First-principles data

Formula; Space group; Case; Theory; Remark; Result
HfO₂; Pca2₁; point defect Moᵢ, μi = μi(pure element) for every species; rev-vdW-DF2 with HSE06 band edges; "a lower state may be missing; not checked against measurements"; "formation energy with the Fermi level at midgap 5.41 eV; favored charge state for the Fermi level at the gap center 2 e"
MgO; -; point defect Crᵢ, μi = μi(pure element) for every species; DFT-HSE06; "a lower state may be missing; a hybrid suits this metal reservoir poorly; not checked against measurements"; "formation energy with the Fermi level at midgap 7.94 eV; favored charge state for the Fermi level at the gap center 2 e; formation energy (charge +2, Fermi level at VBM) 1.40 eV; formation energy (charge +1, Fermi level at VBM) 5.23 eV; formation energy (charge 0, Fermi level at VBM) 10.96 eV"
α-Al2O3; R-3c; K on Al's site, with the pure elements as reservoirs; rev-vdW-DF2 with HSE06 band edges; "not converged with the cell's size; not checked against measurements"; "formation energy with the Fermi level at midgap 7.88 eV; favored charge state for the Fermi level at the gap center -2 e"
ordered Ge₀.₂₅Si₀.₇₅; P4̄m2; point defect Y_Si, chemically ordered alloy, 2g lattice site, coordination shell of 2 Si and 2 Ge with mean radius 2.38 Å, atoms exchanged with the pure elemental phases; r²SCAN with HSE06 band edges; "not converged with the cell's size; not checked against measurements"; "formation energy with the Fermi level at midgap 2.12 eV; favored charge state for the Fermi level at the gap center -1 e"